Cu$_2$Nb$_7$TcO$_{20}$F (Cm) | r²SCANh | magnetic moment: 0.00 μB/atom
Rb$_2$GeCl$_4$ (P2$_1$2$_1$2) | r²SCAN+rVV10 | magnetic moment: 0.00 μB/atom